Simulation summary

Q: What does DFT-PBEsol give for a neutral Ga vacancy (V_Ga) in Ca2InGaN2 [P4mm] (24 atoms/cell)?
A: The DOS within ~0.4 eV of EF is 0.327 states/eV per atom.

Task: estimate the DFT (LDA) result for the (110) surface of ScZrAl [I4mm] (11.1 Å film) (remark: doubtful: it includes the strain energy of another functional's geometry).
Answer: surface formation energy 1.69 J m⁻²

Task: estimate the HSEsol result for CdIn2GeN4 [I-42m].
Answer: hole effective mass (harmonic mean over directions) 0.309 m₀

Q: What does r2SCAN+SOC give for Cr3Si [Pm-3n]?
A: The DOS within ~0.4 eV of EF is 0.648 states/eV per atom.

Q: What does PET-MAD-S 1.6 (machine-learned potential) give for a neutral Mo-on-Nb antisite in TiNbMo2 [Fm-3m] (32-atom cell, from the pure elements)?
A: The defect formation enthalpy ΔHf is -0.28 eV.

Task: estimate the DFT-PBEsol result for ZrPtAl [P-62c] (remark: doubtful: the average over energy may be far from the value at the Fermi level itself, and can even change the other way).
Answer: DOS within ~0.4 eV of EF 0.472 states/eV per atom

Task: estimate the GAM result for a Mg2Zn3S5(100) slab [I-4m2] (film thickness 3.9 Å).
Answer: conduction band minimum below the vacuum level 3.23 eV

Task: estimate the DFT (r2SCAN) result for Ta4VMo [I4/mmm].
Answer: bulk elastic modulus 209 GPa